Task: estimate the HSE06 result for Ga substituting for Ge in Cd2GeAs4 (Pnma) (1 in 4) (remark: doubtful: it includes the strain energy of another functional's geometry).
Answer: substitution energy 0.03 eV

Q: What does HSE06 give for La_Y in orthorhombic Y2AgNi3Ge4 (C222) (1 out of 6)?
A: The substitution energy is -0.01 eV.

Q: What does HSE06 give for Ca substituting for Sr in Sr2Zn7Al (C222) (1 in 6)?
A: The substitution energy is 0.03 eV.

Q: What does r2SCAN+SOC give for Hf_Y (10-fold site) in rhombohedral Y3Pd2 (R-3) (1 out of 18) (remark: doubtful: it includes the strain energy of another functional's geometry)?
A: The substitution energy is 0.74 eV.

Q: What does HSE06 give for Zr_Sc (site 2 of 3) in monoclinic Y2Sc3AlN6 (C2) (1 out of 12) (remark: doubtful: it includes the strain energy of another functional's geometry)?
A: The substitution energy is 0.13 eV.

Q: What does optB88-vdW give for Ta_Y in tetragonal YCo2Ga2 (I4/mmm) (1 out of 5) (remark: doubtful: it includes the strain energy of another functional's geometry)?
A: The substitution energy is 2.85 eV.

Q: What does MACE-MPA-0 (machine-learned potential) give for Pd substituting for Si in Bi4Si3O12 (I-43d) (1 in 6)?
A: The substitution energy is 9.67 eV.

Q: What does PBEsol give for Mg_Zn in chalcopyrite ZnSnAs2 (I-42d) (1 out of 8)?
A: The substitution energy is -0.39 eV.

Q: What does HSE06 give for Al substituting for Sn (site 3 of 3) in Sn3Ge5 (Cm) (1 in 12) (remark: doubtful: it includes the strain energy of another functional's geometry)?
A: The substitution energy is 0.08 eV.

Q: What does r2SCAN+SOC give for F_N (site 2 of 2) in hexagonal Ta5CN4 (P-6m2) (1 out of 16)?
A: The substitution energy is 1.89 eV.

Q: What does r2SCAN+rVV10 give for Cl_C in antifluorite Mg2C (1 out of 16) (remark: doubtful)?
A: The substitution energy is 1.71 eV.

Q: What does r2SCAN+rVV10 give for Si_Sb in trigonal Sn2Sb2Se5 (P-3m1) (1 out of 8)?
A: The substitution energy is 0.77 eV.

Task: estimate the optB86b-vdW result for Bi_Sb in trigonal HgSbAs (P3m1) (1 out of 9) (remark: doubtful: it includes the strain energy of another functional's geometry).
Answer: substitution energy 0.03 eV

Q: What does PBEsol give for Cu_Cd in monoclinic Cd2MnSbO6 (C2/m) (1 out of 8) (remark: not the ground state)?
A: The substitution energy is 2.00 eV.

Q: What does PBEsol give for P_O (site 2 of 4) in monoclinic LaVO4 (P2_1/c) (1 out of 16)?
A: The substitution energy is 6.19 eV.

Task: estimate the PET-OMat-S (machine-learned potential) result for P_S in a sheet of NbS2H (1 out of 18).
Answer: substitution energy 1.81 eV

Q: What does PBEsol give for Ge_W in cubic WAl12 (Im-3) (1 out of 4)?
A: The substitution energy is 2.13 eV.

Task: estimate the r2SCAN result for Mo substituting for Mg in wurtzite MgTe (P63mc) (1 in 24).
Answer: substitution energy 4.27 eV

Q: What does r2SCAN give for B_Ga in tetragonal In2GaAlSb4 (P-4m2) (1 out of 4)?
A: The substitution energy is 2.17 eV.

Task: estimate the r2SCAN+D3(BJ)-ATM result for Ag_Pt (next to 6 Te) in monoclinic Pt2Te3 (C2/m) (1 out of 12) (remark: doubtful: it includes the strain energy of another functional's geometry).
Answer: substitution energy 1.79 eV

Q: What does PET-OMat-S (machine-learned potential) give for Bi_Hf in rhombohedral HfTi3C3N (R3m) (1 out of 4)?
A: The substitution energy is 8.10 eV.

Q: What does LDA give for Au_Ti in B11 TiAg (P4/nmm) (1 out of 16) (remark: doubtful: it includes the strain energy of another functional's geometry)?
A: The substitution energy is 0.18 eV.

Q: What does SCAN+rVV10 give for Sb_Se (site 1 of 2) in a sheet of ReSeTe (1 out of 12) (remark: doubtful: it includes the strain energy of another functional's geometry)?
A: The substitution energy is 1.44 eV.

Task: estimate the r2SCAN+SOC result for Bi substituting for Nb (site 1 of 2) in HfNbN2 (P-6m2) (1 in 12) (remark: doubtful: it includes the strain energy of another functional's geometry).
Answer: substitution energy 7.02 eV

Q: What does PBEsol+D3 give for Ga_Cd in monoclinic Cu2CdSiS2Se2 (C2) (1 out of 4) (remark: doubtful: it includes the strain energy of another functional's geometry)?
A: The substitution energy is 0.61 eV.

Q: What does OFR2 give for Ge_Ga (site 2 of 6) in trigonal Ga3AlP3Sb (P3m1) (1 out of 18) (remark: doubtful: it includes the strain energy of another functional's geometry)?
A: The substitution energy is 1.21 eV.

Q: What does AM05 give for Cd substituting for Ge in GeS2 (I-42d) (1 in 10) (remark: doubtful: it includes the strain energy of another functional's geometry)?
A: The substitution energy is 2.13 eV.

Task: estimate the HSE06 result for Ba_La (14-fold site) in rhombohedral La3Ir2 (R-3) (1 out of 18).
Answer: substitution energy 1.13 eV

Task: estimate the SOGGA result for Cd_Mg (next to 1 Mg, 3 Ru and 12 Zn) in trigonal Mg3RuZn8 (P3m1) (1 out of 9).
Answer: substitution energy 0.65 eV

Task: estimate the PBEsol result for Te_P in orthorhombic B2NP (Pmc2_1) (1 out of 16) (remark: doubtful: the cell isn't fully relaxed).
Answer: substitution energy 5.40 eV

Task: estimate the HSE06 result for Al substituting for Sn in Au7AgSn2Sb2 (C2/m) (1 in 8) (remark: doubtful: it includes the strain energy of another functional's geometry).
Answer: substitution energy -0.29 eV

Task: estimate the HSE06 result for Mo_W in tetragonal HfWTi2O8 (P-4m2) (1 out of 4) (remark: doubtful).
Answer: substitution energy -0.81 eV